With PBEsol, we obtain for O6 Ru1 Sr2 Ti1 (P4/mmm, #123) (at the lattice parameters of Ba2TiRuO6) a D(E) averaged from about 0.2 eV below to about 0.2 eV above E_F of 0.382 states/eV per atom and a largest single-site spin moment (m_max) of 0.068 μB.

With r²SCAN, we obtain for W1 Zn3 (Pm-3m, #221) a D(E) averaged from about 0.2 eV below to about 0.2 eV above E_F of 0.203 states/eV per atom and an average band velocity magnitude at E_F of 6.324 10⁵ m/s.

Calculations on Au1 In1 O1 (Cmme, #67) with PBE+D3(BJ) (remark: doubtful) yield a D(E) averaged from about 0.2 eV below to about 0.2 eV above E_F of 0.065 states/eV per atom.

With PBE, we obtain for Hf1 N4 Ti2 Zr1 (R3m, #160) a D(E) averaged from about 0.2 eV below to about 0.2 eV above E_F of 0.355 states/eV per atom.

Calculations on C3 Ge2 (R3m, #160) (at the lattice parameters of Si2C3) with LDA yield a D(E) averaged from about 0.2 eV below to about 0.2 eV above E_F of 0.160 states/eV per atom.

Calculations on C2 Ge1 Re6 Sn1 (P4/mmm, #123) with PBEsol yield a D(E) averaged from about 0.2 eV below to about 0.2 eV above E_F of 0.971 states/eV per atom.

With MS2, we obtain for Ca2 Cl2 Cu1 O2 (I4/mmm, #139) ((001) plane strained biaxially by +1%) a D(E) averaged from about 0.2 eV below to about 0.2 eV above E_F of 0.115 states/eV per atom.

With AM05, we obtain for ordered PtGe0.5Si0.5 (P2_1/m, #11) ((001) plane strained biaxially by +0.5%) a D(E) averaged from about 0.2 eV below to about 0.2 eV above E_F of 0.247 states/eV per atom, an E_strained − E_unstrained of 0.604 meV per atom and an average in-plane stress (tensile positive) of 1.183 GPa.